{"compound": "Co4RhS8", "space_group": "C2/m", "method": "r2SCAN", "ρλ along the worst axis [×10⁻¹⁶ Ω m²]": 38.6}
{"compound": "RbNiInBr6", "space_group": "P312", "method": "r²SCAN+U+rVV10", "Nv at room temperature [per cm³]": 5.5e+20, "splitting between the top valence band and the next same-spin band [eV]": 0.00, "depth of the opposite-spin valence-band top below the VBM [eV]": 0.18}
{"compound": "Na3Mn2USe6", "space_group": "C2/m", "method": "r2SCAN", "electron occupation of the 3d subshell per manganese atom": 5.3, "VBM-referenced center of mass of the occupied Mn 3d partial DOS [eV]": -3.16, "electron occupation of the 6d subshell per uranium atom": 2.6, "electron occupation of the 5f subshell per uranium atom": 2.8, "VBM-referenced center of mass of the occupied U 5f partial DOS [eV]": -1.34, "electron occupation of the 4p subshell per selenium atom": 4.8}
{"compound": "Hf2TiB2", "space_group": "Immm", "method": "r2SCAN", "ε2^inter(3 eV)": 13, "ε2^inter(5 eV)": 7.9}
{"compound": "Mg2AuGa2", "space_group": "C2/m", "method": "r2SCAN", "distance between nearest gallium atoms [angstrom]": 2.51, "nearest-neighbour bond length d(Au–Ga) [angstrom]": 2.59, "nearest-neighbour bond length d(Mg–Ga) [angstrom]": 2.73, "nearest-neighbour bond length d(Mg–Au) [angstrom]": 2.79}
{"compound": "Ti2IrPdGa2", "space_group": "P-6m2", "method": "r2SCAN", "mean Bader effective charge QB of Ti [e]": 1.32, "mean Bader effective charge QB of Ir [e]": -1.70, "mean Bader effective charge QB of Pd [e]": -1.10, "mean Bader effective charge QB of Ga [e]": 0.09}
{"compound": "YBiO3", "space_group": "Pnma", "method": "r2SCAN", "valence-band separation Ev1 − Ev2 [eV]": 0.22}
{"compound": "TiAuIn", "space_group": "P6_3/mmc", "method": "r2SCAN", "net magnetic moment μ [μ_B/atom]": 0.0}
{"compound": "Ce2ThSi6", "space_group": "P6/mmm", "method": "r2SCAN", "Ce-5d N(EF) per eV per Ce atom": 0.36, "Ce-4f N(EF) per eV per Ce atom": 1.50, "Th-6d N(EF) per eV per Th atom": 0.35, "Th-5f N(EF) per eV per Th atom": 0.32, "Si-3p N(EF) per eV per Si atom": 0.17}
{"compound": "monoclinic lutetium oxide fluoride", "method": "r2SCAN", "valence-band separation Ev1 − Ev2 [eV]": 0.00}
{"compound": "TiCrSi", "space_group": "P-62m", "method": "r2SCAN", "average Bader volume of Ti [Å^3]": 10.2, "average Bader volume of Cr [Å^3]": 12.8, "average Bader volume of Si [Å^3]": 18.5}
{"compound": "Ti10RhSb5", "space_group": "I422", "method": "r2SCAN", "bulk modulus K [GPa]": 132}
{"compound": "Ti2VC2", "space_group": "C2/m", "method": "r2SCAN", "C44 [GPa]": 95.3, "C55 [GPa]": 150, "C66 [GPa]": 131, "C15 [GPa]": 20.8, "C25 [GPa]": 9.0, "C35 [GPa]": -1.5}
{"compound": "CaFeTi(PO4)3", "space_group": "R3c", "method": "r²SCAN+U", "net magnetic moment μ [μ_B/atom]": 0.0}
{"compound": "Ba3YB24", "space_group": "P4/mmm", "method": "r2SCAN", "electronic DOS at the Fermi energy [per eV per atom]": 0.048}
{"compound": "Sr4RuO6", "space_group": "R-3c", "method": "HSE06", "calculated band-gap energy [eV]": 1.9}
{"compound": "Ra2TiTaO6", "space_group": "I4/mmm", "method": "r²SCAN+U shifted to the HSE06 gap", "static index of refraction (electronic only)": 2.18, "optical permittivity ε_opt": 4.74, "index of refraction at 589 nm": 2.26, "birefringence in the long-wavelength limit": 0.027, "Δn at 589 nm": 0.053, "direct optical absorption onset E_onset at 1 μm⁻¹ [eV]": 3.45}
{"compound": "La2NiPtC", "space_group": "P4/mmm", "method": "r2SCAN", "ε2^inter(0.5 eV)": 36, "ε2^inter(0.75 eV)": 22, "ε2^inter(1 eV)": 19, "ε2^inter(1.25 eV)": 16, "ε2^inter(1.5 eV)": 19, "ε2^inter(2 eV)": 14}
{"compound": "calcium amidoborane", "space_group": "C2", "method": "r²SCAN+rVV10", "shear modulus G [GPa]": 9.2, "Young's modulus E [GPa]": 24.2, "lateral contraction ratio ν": 0.31, "crystal density [g/cm³]": 1.38, "bulk modulus (K) [GPa]": 21.4, "universal anisotropy index A^U": 2.8}
{"compound": "RbBeInI4", "space_group": "P21/m", "method": "r²SCAN+rVV10", "abs(CQ) for Be [MHz]": 0.073, "highest NQR transition frequency for Be [MHz]": 0.040, "indium electric field gradient (Vzz) [×10²¹ V/m²]": 3.63, "asymmetry parameter of the electric field gradient at In": 0.67, "abs(CQ) for In [MHz]": 67.8, "highest NQR transition frequency for In [MHz]": 10.9}
{"compound": "Mn2Pd6Au", "space_group": "Fmmm", "method": "r2SCAN", "Drude plasma energy ħΩ_p [eV]": 5.47, "Fermi velocity vF (rms) [×10⁵ m/s]": 5.78, "interconnect figure of merit ρλ [×10⁻¹⁶ Ω m²]": 11.0, "lowest free-carrier plasma energy [eV]": 5.26, "max. plasma freq. [eV]": 5.65, "product of resistivity and electron mean free path along the most favourable axis [×10⁻¹⁶ Ω m²]": 10.1}
{"compound": "Y2Zn2Al", "space_group": "Cmmm", "method": "r2SCAN", "unscreened plasma energy of the conduction electrons [eV]": 4.33, "unscreened plasma energy (minimum over polarisation directions) [eV]": 3.40, "lowest plasmon energy ħω_pl [eV]": 13.38, "−ε1/ε2 at 633 nm": 0.19, "solar absorptance of an opaque sample [%]": 42, "visible light transmittance of a 10 nm film [%]": 33}
{"compound": "W8Mn", "space_group": "I4/mmm", "method": "r2SCAN", "ε2^inter(0.5 eV)": 86, "ε2^inter(0.75 eV)": 66, "ε2^inter(1 eV)": 48, "ε2^inter(1.25 eV)": 35, "ε2^inter(1.5 eV)": 30, "ε2^inter(2 eV)": 23}
{"compound": "AgGa6Al2", "space_group": "P-6m2", "method": "r2SCAN", "absorption cross section per unit volume of a small sphere in water from 400 to 700 nm [μm²/μm³]": 1.9, "absorption cross section per unit volume of a small sphere in water from 700 to 1350 nm [μm²/μm³]": 0.59}